Simulation summary

the aqueous equilibrium [Zr(C4H4O6)(H2O)6]²⁺ ⇌ [Zr(C4H4O6)(OH)(H2O)4]⁺ + H2O + H⁺, ligand, in any protonation state: L-tartrate | ωB97M-V/SMD//B3LYP-D4 with 12 explicit outer waters (remark: this method missed its lab check; the method's mean absolute error on like measurements is 1.6 log units) | pKa at 25 °C 5.6 | standard Gibbs energy of reaction at 25 °C 32.2 kJ/mol
[Zn(C2H3N3)2(H2O)4]²⁺(aq) ⇌ [Zn(C2H2N3)(C2H3N3)(H2O)4]⁺(aq) + H⁺(aq), ligand, in any protonation state: 1,2,4-triazole | ωB97M-V/SMD//B3LYP-D4 with 12 explicit outer waters (remark: this method missed its lab check; the method's mean absolute error on like measurements is 1.6 log units) | pKa at 25 °C 4.5 | standard Gibbs energy of reaction at 25 °C 25.7 kJ/mol
loss of H⁺ from the neutral complex [Ta(C3H2O4)(C3H3O4)(OH)2(H2O)] to give [Ta(C3H2O4)(C3H3O4)(OH)3]⁻ in water, ligand, in any protonation state: malonate | r2SCAN-D4/SMD//B3LYP-D4 with 12 explicit outer waters (remark: the same calculation in ωB97M-V/SMD missed its lab check; the method's mean absolute error on like measurements is 2.6 log units) | pKa at 25 °C -1.9
solution-phase equilibrium [Au(C3H3O4)(OH)]⁻ ⇄ [Au(C3H2O4)(OH)]²⁻ + H⁺ (solvent: water), ligand, in any protonation state: malonate | LC-ωPBE-D3(BJ)/SMD//B3LYP-D4 with no outer waters and a literature proton hydration energy (remark: the same calculation in ωB97M-V/SMD missed its lab check; the method's mean absolute error on like measurements is 4.1 log units) | pKa at 25 °C 10.8
the aqueous equilibrium [Y(H3SiO4)(H2O)7]²⁺ ⇌ [Y(H3SiO4)(OH)(H2O)6]⁺ + H⁺, ligand, in any protonation state: silicate | ωB97M-V/C-PCM//B3LYP-D4 with no outer waters and a literature proton hydration energy (remark: the same calculation in ωB97M-V/SMD missed its lab check) | pKa at 25 °C 4.6
aqueous dissociation ([Cu(C3H4N2)2(H2O)4]^2+ = [Cu(C3H4N2)2(OH)(H2O)2]^+ + H2O + H^+), ligand, in any protonation state: imidazole | LC-ωPBE-D3(BJ)/SMD//B3LYP-D4 with no outer waters and a literature proton hydration energy (remark: the same calculation in ωB97M-V/SMD missed its lab check; the method's mean absolute error on like measurements is 4.1 log units) | pKa at 25 °C 6.9
the aqueous equilibrium [Ru(C2H3O2)2(H2O)4]⁺ ⇌ [Ru(C2H3O2)2(OH)(H2O)3] + H⁺, ligand, in any protonation state: acetate | r2SCAN-D4/SMD//B3LYP-D4 with 12 explicit outer waters (remark: the same calculation in ωB97M-V/SMD missed its lab check; the method's mean absolute error on like measurements is 2.6 log units) | pKa at 25 °C 1.4
loss of H⁺ from the neutral complex [Ni(CH2N5)2(H2O)4] to give [Ni(CH2N5)2(OH)(H2O)3]⁻ in water, ligand, in any protonation state: 5-aminotetrazolate | ωB97M-V/C-PCM//B3LYP-D4 with no outer waters and a literature proton hydration energy (remark: the same calculation in ωB97M-V/SMD missed its lab check; a species may have a lower form) | pKa at 25 °C 12.0
solution-phase equilibrium [Ta(C2O4)(OH)4]⁻ ⇄ [TaO(C2O4)(OH)3]²⁻ + H⁺ (solvent: water), ligand, in any protonation state: oxalate | PBE0-D3(BJ)/SMD//B3LYP-D4 with 12 explicit outer waters (remark: the same calculation in ωB97M-V/SMD missed its lab check; the method's mean absolute error on like measurements is 2.2 log units) | pKa at 25 °C 7.3
[Mn(C6H5N3)(H2O)5]²⁺(aq) ⇌ [Mn(C6H4N3)(H2O)5]⁺(aq) + H⁺(aq), ligand, in any protonation state: benzotriazole | r2SCAN-D4/SMD//B3LYP-D4 with 12 explicit outer waters (remark: the same calculation in ωB97M-V/SMD missed its lab check; the method's mean absolute error on like measurements is 2.6 log units) | pKa at 25 °C 4.3
deprotonation of [Sr(C3H2O4)(H2O)7] in water to give [Sr(C3H2O4)(OH)(H2O)5]⁻, H2O and H⁺, ligand, in any protonation state: malonate | PBE0-D3(BJ)/SMD//B3LYP-D4 with 12 explicit outer waters (remark: the same calculation in ωB97M-V/SMD missed its lab check; the method's mean absolute error on like measurements is 2.2 log units) | pKa at 25 °C 13.0
[Pb(C3H3O4)(H2O)3]⁺(aq) = [Pb(C3H2O4)(H2O)3](aq) + H⁺(aq), ligand, in any protonation state: malonate | r2SCAN-D4/SMD//B3LYP-D4 with no outer waters and a literature proton hydration energy (remark: the same calculation in ωB97M-V/SMD missed its lab check; the method's mean absolute error on like measurements is 4.0 log units) | pKa at 25 °C 3.4
the aqueous equilibrium [Co(CH2N5)2(H2O)4] ⇌ [Co(CH2N5)2(OH)(H2O)]⁻ + 2 H2O + H⁺, ligand, in any protonation state: 5-aminotetrazolate | PBE0-D3(BJ)/SMD//B3LYP-D4 with no outer waters and a literature proton hydration energy (remark: the same calculation in ωB97M-V/SMD missed its lab check; the method's mean absolute error on like measurements is 4.1 log units) | pKa at 25 °C 8.5
[Ce(HO2)2(H2O)5]²⁺(aq) ⇌ [Ce(HO2)(O2)(H2O)5]⁺(aq) + H⁺(aq), ligand, in any protonation state: peroxide | LC-ωPBE-D3(BJ)/SMD//B3LYP-D4 with no outer waters and a literature proton hydration energy (remark: the same calculation in ωB97M-V/SMD missed its lab check; the method's mean absolute error on like measurements is 4.1 log units) | pKa at 25 °C -1.3
solution-phase equilibrium [Sb(HO2)(OH)5]⁻ ⇄ [Sb(O2)(OH)5]²⁻ + H⁺ (solvent: water), ligand, in any protonation state: peroxide | r2SCAN-D4/SMD//B3LYP-D4 with 12 explicit outer waters (remark: the same calculation in ωB97M-V/SMD missed its lab check; the method's mean absolute error on like measurements is 2.6 log units) | pKa at 25 °C 11.2
proton dissociation step [Au(C6H5N3)(H2O)3]^3+ <=> [Au(C6H5N3)(OH)(H2O)2]^2+ + H^+ in water, ligand, in any protonation state: benzotriazole | ωB97M-V/C-PCM//B3LYP-D4 with no outer waters and a literature proton hydration energy (remark: the same calculation in ωB97M-V/SMD missed its lab check) | pKa at 25 °C -31.0
the aqueous equilibrium [Ce(C3H2O4)2(H2O)4]⁻ ⇌ [Ce(C3H2O4)2(OH)(H2O)2]²⁻ + H2O + H⁺, ligand, in any protonation state: malonate | ωB97M-V/SMD//B3LYP-D4 with no outer waters and a literature proton hydration energy (remark: this method missed its lab check; the method's mean absolute error on like measurements is 4.1 log units) | pKa at 25 °C 12.0 | standard Gibbs energy of reaction at 25 °C 68.2 kJ/mol
the aqueous equilibrium [RhCl(H2O)5]²⁺ ⇌ [RhCl(OH)(H2O)4]⁺ + H⁺ | ωB97M-V/SMD//B3LYP-D4 with 12 explicit outer waters (remark: this method missed its lab check; the method's mean absolute error on like measurements is 1.6 log units) | pKa at 25 °C 1.2 | standard Gibbs energy of reaction at 25 °C 7.1 kJ/mol
the aqueous equilibrium [WO2(C2H4O2)2(OH)2] ⇌ [WO2(C2H3O2)2(OH)(H2O)]⁻ + H⁺, ligand, in any protonation state: acetate | PBE0-D3(BJ)/SMD//B3LYP-D4 with no outer waters and a literature proton hydration energy (remark: the same calculation in ωB97M-V/SMD missed its lab check; the method's mean absolute error on like measurements is 4.1 log units) | pKa at 25 °C 2.3